clean TiN(100), reaction MoOF4 → MoOF3* + F* at a full inhibitor layer of acetylacetone (enol) (bound by Hacac → C5H7O2* + ½ H2; 3.4 per nm²), 1.78 nm² cell by rev-vdW-DF2//r2SCAN+rVV10 (remark: not checked against measurements; its electronic state is in doubt; the adsorbed precursor is ionized, so this holds only at about one per cell) → ΔE‡ (from the adsorbed state) 1.78 eV
wurtzite GaN with Zn on 25% of the cation sites and Si on 25% of the cation sites, stress-free, one quasi-random Ga24Zn12Si12N48 cell by HSE06 (remark: not checked against measurements) → stiffened longitudinal acoustic velocity along c 8.54 km s⁻¹
p(2×1)-O/Mo(110) (0.5 ML, threefold hollow), surface O atom (bonded to 3 Mo, and to Mo of the adsorbate; 0.1 Å above the adsorbate-free surface's top heavy atom) beside reacted Mo(C6H6)2 (split into C6H6Mo (on Mo and O) and C6H6 (with no bond to the surface)), coverage 0.89 per nm² by r2SCAN+rVV10 (remark: other products may be lower) → d$_{min}$(O–Mo) 2.06 Å, d$_{max}$(O–Mo) 2.16 Å, bond length between surface O and adsorbate Mo 2.10 Å
gas-phase reaction ZrH(OMe)3 → ZrH(OMe)2 + OMe by r2SCAN-D4//PBE0-D3(BJ) (remark: not checked against measurements) → bond dissociation enthalpy at 298 K 474.2 kJ mol⁻¹
amorphous In-Ga-Zn oxide (In:Ga:Zn = 1:2:1), O atom (bonded to 1 In and 3 Ga at 1.87 to 2.60 Å), defect-free, quenched sample 2 by HSE06 on r2SCAN geometries (remark: such values missed their lab check; a learned potential made the glass) → C_Q(¹⁷O) 5.21 MHz
Ti at the (10-13)[1-210] symmetric tilt grain boundary in hcp Ru, one solute atom per 0.67 nm² by r²SCAN (remark: this method missed its lab check) → lowest segregation energy, referenced to a substitutional site in bulk Ru (negative values favour segregation) -0.43 eV
vanadium nitride (VN) (P-6m2, No. 187) by r²SCAN → mean net Bader charge per V atom 1.49 e, mean net Bader charge per N atom -1.49 e
freestanding Hf$_{0.5}$Zr$_{0.5}$O$_{2}$ membrane with (010) faces and 6 cation layers, derived from the polar oIII polymorph (Pca2_1), polar axis c, Hf and Zr in alternate planes, with 3 H2O taken up on each face per 27 Å² cell by r2SCAN+rVV10 (remark: this method missed its lab check) → surface formation energy (mean of both faces, relative to the crystal and free H2O at 0 K) -0.47 J/m^2, reaction energy per H$_{2}$O taken up by the bare film (negative if exothermic) -1.478 eV